| formula | space group | functional | inverse screening length [Å⁻¹] |
|---|---|---|---|
| CaMg$_3$Ti$_4$O$_{12}$ (calcium magnesium titanium oxide) | No. 146 | a fit to the RPA's screening (on r2SCAN's bands) | 1.43 |
| MgGaAlO4 | Imma | a fit to the RPA's screening (on r2SCAN's bands) | 1.47 |
| GaAl7Sb8 | F-43m | a fit to the RPA's screening (on r2SCAN's bands) | 1.13 |
| CaPdO3 | Cmcm | a fit to the RPA's screening (on r2SCAN's bands) | 1.44 |
| Be$_9$O$_6$N$_2$ | No. 194 | a fit to the RPA's screening (on r2SCAN's bands) | 1.50 |
| AlZnAsSe | No. 160 | a fit to the RPA's screening (on r2SCAN's bands) | 1.20 |
| magnesium gallium sulfide | No. 227 | a fit to the RPA's screening (on r2SCAN's bands) | 1.28 |
| CaMgTe$_2$O$_6$ | No. 14 | a fit to the RPA's screening (on r2SCAN's bands) | 1.38 |
| kesterite copper zinc silicon selenide | - | a fit to the RPA's screening (on r2SCAN's bands) | 1.24 |
| lithium strontium vanadate | No. 82 | a fit to the RPA's screening (on r2SCAN's bands) | 1.37 |
| rhombohedral AlBiO$_3$ | - | a fit to the RPA's screening (on r2SCAN's bands) | 1.42 |
| LiAl2PS2 | Pnnm | a fit to the RPA's screening (on r2SCAN's bands) | 1.20 |